[ωB97M-V//ωB97X-D3(BJ)] GeBr⁺ formation from gaseous GeBrI⁺ by neutral loss of I (remark: not checked against measurements): ΔE_diss(0 K) = 0.61 eV
[ωB97M-V//ωB97X-D3(BJ)] the gas-phase dissociation IrO2F2⁻ → IrOF2⁻ + O (remark: not checked against measurements; unsure, as CCSD(T) disagrees): ΔE_diss(0 K) = 4.32 eV
[ωB97M-V//ωB97X-D3(BJ)] CF3CH2CH2⁺ formation from gaseous CF3CH2CH3⁺ by neutral loss of H, parent molecule: 1,1,1-trifluoropropane (remark: not checked against measurements): ΔE_diss(0 K) = 1.52 eV
[ωB97M-V//ωB97X-D3(BJ)] NH2⁻ + InH(NH2) fragmentation channel of gas-phase InH(NH2)2⁻ (remark: not checked against measurements): ΔE_diss(0 K) = 2.81 eV
[ωB97M-V//ωB97X-D3(BJ)] WO2⁺ formation from gaseous WO2Br⁺ by neutral loss of Br (remark: not checked against measurements): ΔE_diss(0 K) = 3.50 eV
[ωB97M-V//ωB97X-D3(BJ)] gas-phase unimolecular decomposition of the RuF2Cl2 cation to RuF2Cl + Cl⁺ (remark: not checked against measurements): ΔE_diss(0 K) = 4.73 eV
[ωB97M-V//ωB97X-D3(BJ)] IrOCl2⁺ formation from gaseous IrOCl3⁺ by neutral loss of Cl (remark: not checked against measurements): ΔE_diss(0 K) = 1.70 eV
[ωB97M-V//ωB97X-D3(BJ)] gas-phase dissociation Ir(hfac)(C2H4)2⁺ → Ir(hfac)(C2H4)⁺ + C2H4, hfac: hexafluoroacetylacetonato (remark: not checked against measurements): ΔE_diss(0 K) = 2.33 eV
[ωB97M-V//ωB97X-D3(BJ)] gas-phase dissociation Bi(OMe)3⁻ → Bi(OMe)2 + OCH3⁻ (remark: not checked against measurements): ΔE_diss(0 K) = 2.00 eV
[ωB97M-V//ωB97X-D3(BJ)] gas-phase CO elimination from MnBr(CO)2⁻ yielding MnBr(CO)⁻ (remark: not checked against measurements; a ground state's spin is unsure; spin-contaminated): ΔE_diss(0 K) = 1.09 eV
[ωB97M-V//ωB97X-D3(BJ)] SiH3O⁻ + HfCl3 fragmentation channel of gas-phase HfCl3(OSiH3)⁻ (remark: not checked against measurements): ΔE_diss(0 K) = 3.78 eV
[ωB97M-V//ωB97X-D3(BJ)] the gas-phase dissociation SeH(NMe2)⁺ → Se(NMe2)⁺ + H (remark: not checked against measurements): ΔE_diss(0 K) = 2.76 eV
[ωB97M-V//ωB97X-D3(BJ)] gas-phase reaction SiFBr2I⁻ → SiBr2I + F⁻ (remark: not checked against measurements): ΔE_diss(0 K) = 4.33 eV
[ωB97M-V//ωB97X-D3(BJ)] the gas-phase dissociation HfCpH2⁺ → HfH2⁺ + Cp (remark: not checked against measurements): ΔE_diss(0 K) = 5.50 eV
[ωB97M-V//ωB97X-D3(BJ)] gas-phase dissociation TiF4(thf)⁻ → TiF4⁻ + THF, thf: tetrahydrofuran (remark: not checked against measurements): ΔE_diss(0 K) = 0.31 eV
[ωB97M-V//ωB97X-D3(BJ)] gas-phase dissociation GaCl3(NHMe2)⁻ → GaCl2(NHMe2) + Cl⁻ (remark: not checked against measurements): ΔE_diss(0 K) = 1.56 eV
[ωB97M-V//ωB97X-D3(BJ)] the gas-phase dissociation CCl2BrI⁺ → CCl2Br + I⁺ (remark: not checked against measurements; the ion is at best metastable): ΔE_diss(0 K) = 2.31 eV
[ωB97M-V//ωB97X-D3(BJ)] gas-phase dissociation Mo(CO)(PMe3)⁻ → Mo(PMe3)⁻ + CO (remark: not checked against measurements; far from the other functionals; a ground state's spin is unsure; spin-contaminated): ΔE_diss(0 K) = 1.74 eV
[ωB97M-V//ωB97X-D3(BJ)] gas-phase dissociation AsH2Ph⁺ → AsHPh + H⁺ (remark: not checked against measurements): ΔE_diss(0 K) = 7.93 eV
[ωB97M-V//ωB97X-D3(BJ)] gas-phase dissociation BMe3(NCMe)⁻ → BMe2(NCMe)⁻ + CH3, NCMe: acetonitrile (remark: not checked against measurements): ΔE_diss(0 K) = 2.08 eV
[ωB97M-V//ωB97X-D3(BJ)] gas-phase dissociation Ir(thd)(CO)2⁻ → Ir(thd)(CO)⁻ + CO, thd: 2,2,6,6-tetramethyl-3,5-heptanedionato (remark: not checked against measurements): ΔE_diss(0 K) = 1.79 eV
[ωB97M-V//ωB97X-D3(BJ)] the gas-phase dissociation W(NH3)⁻ (in loosely held pieces) → W⁻ + NH3 (remark: not checked against measurements): ΔE_diss(0 K) = 0.23 eV
[ωB97M-V//ωB97X-D3(BJ)] gas-phase reaction GeHF⁻ → GeF + H⁻ (remark: not checked against measurements): ΔE_diss(0 K) = 2.93 eV
[ωB97M-V//ωB97X-D3(BJ)] anion dissociation (CrO2I2⁻ → CrO2I⁻ + I, gas phase) (remark: not checked against measurements; unsure, as CCSD(T) disagrees; the double hybrid and the other functionals disagree): ΔE_diss(0 K) = 1.96 eV
[ωB97M-V//ωB97X-D3(BJ)] HfF⁺ formation from gaseous HfOF⁺ by neutral loss of O (remark: not checked against measurements; spin-contaminated): ΔE_diss(0 K) = 6.45 eV
[ωB97M-V//ωB97X-D3(BJ)] the gas-phase dissociation MnCl⁺ → Mn + Cl⁺ (remark: not checked against measurements): ΔE_diss(0 K) = 8.56 eV
[ωB97M-V//ωB97X-D3(BJ)] the gas-phase dissociation Ta(NtBu)H3⁺ (rearranged) → TaH3⁺ + NtBu (remark: not checked against measurements): ΔE_diss(0 K) = 6.23 eV
[ωB97M-V//ωB97X-D3(BJ)] the gas-phase dissociation ZnMe2(NHMe2)⁺ → ZnMe2 + HNMe2⁺ (remark: not checked against measurements): ΔE_diss(0 K) = 0.99 eV
[ωB97M-V//ωB97X-D3(BJ)] the gas-phase dissociation RhCl(PF3)2⁺ → RhCl(PF3)⁺ + PF3 (remark: not checked against measurements): ΔE_diss(0 K) = 1.64 eV
[ωB97M-V//ωB97X-D3(BJ)] the gas-phase dissociation WSCl4⁺ → WCl4 + S⁺ (remark: not checked against measurements): ΔE_diss(0 K) = 4.11 eV
[ωB97M-V//ωB97X-D3(BJ)] gas-phase dissociation InCl2(NEt2)⁺ → InCl(NEt2) + Cl⁺ (remark: not checked against measurements; the ion is at best metastable): ΔE_diss(0 K) = 8.96 eV
[ωB97M-V//ωB97X-D3(BJ)] the gas-phase dissociation Sn(OH)(acac)⁺ → Sn(OH) + acac⁺ (rearranged), acac: acetylacetonato (remark: not checked against measurements): ΔE_diss(0 K) = 4.09 eV